Simulation summary

r2SCAN run on Ti2IrGa3 (P6_3/mmc), Mössbauer hyperfine parameters of 193Ir finished: Ir Mössbauer ΔEQ = 1.17 mm/s, iridium electric field gradient (Vzz) = 7.57 ×10²¹ V/m², η of the EFG at Ir = 0.06
r2SCAN run on MnAuSe2 (R-3m), Mössbauer hyperfine parameters of 197Au finished: Au Mössbauer ΔEQ = -4.34 mm/s, gold electric field gradient (Vzz) = -40.9 ×10²¹ V/m², η of the EFG at Au = 0.00
r2SCAN run on Sr3IrZn2 (Pnma), Mössbauer hyperfine parameters of 193Ir finished: Ir Mössbauer ΔEQ = 1.87 mm/s, iridium electric field gradient (Vzz) = 12.0 ×10²¹ V/m², η of the EFG at Ir = 0.23
r2SCAN run on Pd3AuP8 (R-3), Mössbauer hyperfine parameters of 197Au finished: Au Mössbauer ΔEQ = -0.10 mm/s, gold electric field gradient (Vzz) = -0.95 ×10²¹ V/m², η of the EFG at Au = 0.00
r2SCAN run on TaRh2Ir (P4/mmm), Mössbauer hyperfine parameters of 193Ir finished: Ir Mössbauer ΔEQ = -0.91 mm/s, iridium electric field gradient (Vzz) = -5.90 ×10²¹ V/m², η of the EFG at Ir = 0.00
r2SCAN run on ScMgIr (I4mm), Mössbauer hyperfine parameters of 193Ir finished: Ir Mössbauer ΔEQ = -0.60 mm/s, iridium electric field gradient (Vzz) = -3.92 ×10²¹ V/m², η of the EFG at Ir = 0.00
r2SCAN run on Ir2PdZn4 (I4/mmm), Mössbauer hyperfine parameters of 193Ir finished: Ir Mössbauer ΔEQ = -3.03 mm/s, iridium electric field gradient (Vzz) = -18.9 ×10²¹ V/m², η of the EFG at Ir = 0.50
r2SCAN run on Hf2ZrRhAu2Al3 (Amm2), Mössbauer hyperfine parameters of 197Au finished: Au Mössbauer ΔEQ = -1.38 mm/s, gold electric field gradient (Vzz) = -12.9 ×10²¹ V/m², η of the EFG at Au = 0.21